{"formula": "slab model of the orthorhombic Pca21 ZrO2 (011) surface (free-standing, 8 cation layers)", "case": "polar axis along c, 3 H2O adsorbed on each surface and 1 H⁺ transferred from the positive to the negative surface per 38 Å² cell", "xc": "one-shot HSE06 on r2SCAN+rVV10 orbitals and geometries", "remark": "not checked against measurements; some molecules are loosely bound and turn easily; sensitive to the arrangement of H; the k-mesh can miss a band edge", "electron affinity of the positive polar surface [eV]": 1.11}
{"formula": "slab model of the orthorhombic Pca21 Hf0.5Zr0.5O2 (111) surface (free-standing, 3 cation layers)", "case": "polar axis [001], Hf planes alternating with Zr planes, O → 2 F substitution at a coverage of 4 per 45 Å² on each surface", "xc": "one-shot HSE06 on r2SCAN+rVV10 orbitals and geometries", "remark": "not checked against measurements; it may have no barrier to the lower form; only metastable; the k-mesh can miss a band edge", "EA of the negatively polarized surface [eV]": 4.73}
{"formula": "isolated slab with 6 metal-atom layers built from bulk P42/nmc HfO2 in the (001) orientation", "case": "hkl in the 3.6 × 3.6 × 5.2 Å cell setting, O → 2 Cl substitution at a coverage of 1 per 25 Å² on each surface", "xc": "HSE06 on r2SCAN+rVV10 geometries", "remark": "not checked against measurements; it may have no barrier to the lower form; only metastable; the k-mesh can miss a band edge", "EA (bulk band edge, mean of both faces) [eV]": 3.75}
{"formula": "free-standing brookite TiO2(111) slab with 4 cation layers", "case": "indexed with a = 9.2 Å, b = 5.4 Å, c = 5.1 Å, coverage of 4 HF per 74 Å² on each surface", "xc": "one-shot HSE06 on r2SCAN+rVV10 orbitals and geometries", "remark": "not checked against measurements; sensitive to the arrangement of H; one-shot gaps come out too wide in this compound; the k-mesh can miss a band edge", "EA (bulk band edge, mean of both faces) [eV]": 4.54}